When the reaction MoO2Br2* → MoO2Br* + Br* on Mo(321) precovered with 12.6 NH per nm² (1.11 nm² cell) is calculated with harmonic transition-state theory on r2SCAN+rVV10//rev-vdW-DF2 (remark: the same calculation in rev-vdW-DF2 missed its lab check on clean surfaces' barriers; may be too fast, as any rise to the separated fragments isn't counted), the log10 of the reaction probability per collision from the gas (300 °C, if the layer doesn't block it) is 0.0.

We ran harmonic transition-state theory on RPBE//rev-vdW-DF2 on the reaction Ru(cymene)(tmm)* → Ru(CH2C(CH)CH2)(cymene)* + H* on Ru(0001) precovered with 5.0 O per nm² (1.59 nm² cell, cymene: p-cymene, tmm: trimethylenemethane) (remark: the barrier may be too low, as DFT didn't follow the whole path; any barrier to entering the layer is left out; may be too fast, as any rise to the separated fragments isn't counted) and found that its log10 of the reaction probability per collision from the gas (300 °C, if the layer doesn't block it) is -22.1.

When dissociation of adsorbed HCl into Cl* and H* on Rh(211) at a Cl precoverage of 5.6 nm⁻² (A = 1.07 nm²) is calculated with harmonic transition-state theory on rev-vdW-DF2 (remark: this method missed its lab check on clean surfaces' barriers; any barrier to entering the layer is left out), the log10 of the reaction probability per collision from the gas (300 °C, if the layer doesn't block it) is 0.0.